First-principles data

| Compound | Symmetry | System | Functional | Remark | Result |
|---|---|---|---|---|---|
| Al2Sc | Fd-3m | free-standing 2.4 nm thick (111) film, [1-21] transport at 300 K, 21 atomic layers, two Al-terminated surfaces with an as-cut outer Al–Sc interlayer distance of 1.64 Å | RPBE on rescaled r2SCAN geometries | not checked against measurements | width-normalized ballistic conductance 13.4 G₀/nm; ballistic conductance per unit cross-sectional area 0.426 ×10¹⁵ S/m²; specific ballistic conductance (G/A) divided by its bulk value 0.796; σ/σ_bulk (same constant τ) 0.634 |
| (111) face of bare rhodium | - | ordered monolayer of the carboxylic acid C5H10O2 (R-COOH → RCOO* + ½ H2, R = butyl), areal density 5.36 nm⁻², 1-molecule supercell | r2SCAN+rVV10 on rev-vdW-DF2 geometries | this kind of calculation missed its lab check; such changes were mostly too negative | change in work function after coating (Δφ) -1.68 eV |
| aminated monoclinic HfO2(001) with 3.8 × 10¹⁴ cm⁻² bridging NH2 and 3.8 × 10¹⁴ cm⁻² bridging OH | - | S atom (bonded to 2 H, and to Hf of the surface; donating an H bond to O) of intact adsorbed H2S, surface coverage 0.95 nm⁻² | r2SCAN ΔSCF on r2SCAN+rVV10 geometries | not checked against measurements; the surface is metastable, as it has a lower form | S 2p3/2 core-level shift with respect to S bound to 2 H atoms in gaseous H2S -1.74 eV; initial-state component of the S 2p3/2 binding energy shift with respect to S coordinated by 2 H atoms in gaseous H2S 0.18 eV; core-hole screening part of the S 2p3/2 CLS relative to S coordinated to 2 H in an isolated H2S molecule -1.92 eV |
| cleavage of the Si–Si bond in the Si cluster model SiH2(SiH3)-SiH3 by aqueous HF2⁻ | - | 1 extra explicit H2O, 1 M etchant, associative mechanism | LC-ωPBE-D3(BJ)/SMD//B3LYP-D4 | this method missed its lab check; the change with temperature is unreliable; with so few waters the barrier may be far off | lg(k/s⁻¹) per bond from Eyring theory at 80 °C and c(etchant) = 1 mol/L -6.9 |
| reaction Ti(N(CH3)2)2Cl2* → Ti(CH3NCH2)(N(CH3)2)Cl2* + H* on Al-terminated γ-TiAl(110) precovered with 7.3 Cl per nm² | - | lateral cell area: 1.37 nm² | harmonic transition-state theory on RPBE//rev-vdW-DF2 | the surface itself rearranges; the layer rearranges into a lower form than its reference; the layer has a lower arrangement that the search missed; the barrier may be too high, as the path starts above the reactants' lowest state; counts from the reactant's rearranged layer; the top may be too high, as its layer is in a higher form than the reactant's; the search may have missed a lower arrangement of the layer; may include a further rebuilding of the surface; the layer is metastable; the barrier may be too low, as DFT didn't follow the whole path; may be too fast, as any rise to the separated fragments isn't counted; the reactant is unbound in this method, so this means little | log10 k_fwd (s⁻¹) at 200 °C -18.8; log10 k_fwd (s⁻¹) at 300 °C -14.0; log10 k_fwd (s⁻¹) at 400 °C -10.5 |
| a free-standing (101) film of 8 cation layers cut from polar orthorhombic (Pca21) Hf0.5Zr0.5O2 | - | polar axis c, Hf and Zr in alternate planes, with 1 × (3 O replaced by 2 N) on each face per 37 Å² cell, faces named by its polarization as cut | PBEsol on r2SCAN+rVV10 geometries | not checked against measurements | total energy of the corresponding bulk phase relative to the bulk m-phase (P21/c) 55.2 meV per cation |
| CoSi2 | Fm-3m | cleavage through a sheet of Ru on Co sites in the (111) plane, fluorite-type structure, 2.05 Ru per nm² or 1 per 4 primitive cells of the plane, neutral cell, cut between atomic planes 1.53 Å apart, with Si outermost on both sides, with Ru on the relaxed surface after cleaving | DFT (r2SCAN) | - | work function (of the face with Ru) 5.11 eV |
| InAs (indium arsenide) | F-43m | [110] compression with full transverse and shear relaxation | DFT (r2SCAN) | - | transverse strain perpendicular to the loading direction and to [001] at 12% compressive strain 0.5 % |
| AlN (aluminum nitride) | - | nitrogen-yttrium pair (N(i)–Y(Al)), charge +1, spin 1, about C1 symmetry, nucleus: N with 4 Al at 1.85 to 1.91 Å, 3.61 Å from the atom with the most spin | hybrid DFT (HSE06) | - | local p-channel spin population (PAW-sphere projection) 0.023 electrons |
| amorphous gallium zinc oxide with an atomic Ga:Zn ratio of 2:1 | - | O atom (bonded to 2 Ga and 1 Zn at 1.84 to 2.04 Å), no defects, quench #8 | LAK on r2SCAN geometries | such values missed their lab check; a learned potential made the glass | ¹⁷O quadrupolar coupling constant C_Q 4.78 MHz |
| atomic N adsorbed on α-quartz SiO2(10-10) with 7.6 vicinal silanols per nm² | - | coverage 0.76 per nm², reacted: NH (with H from the surface, on O) | r2SCAN+rVV10 | this method missed its lab check; other products may be lower | reactive adsorption energy from the gas (negative if exothermic) -1.54 eV |
| Si/Ti-terminated TiSi(210) with one Ti atom 5.1 Å below the surface replaced by Ru | - | cell axes ordered b < c < a | BEEF-vdW on rescaled rev-vdW-DF2 geometries | the same calculation in rev-vdW-DF2 missed its lab check on pure metals | substitutional formation energy E_form (Ru supplied by solid ruthenium, Ti removed to solid titanium) 1.24 eV |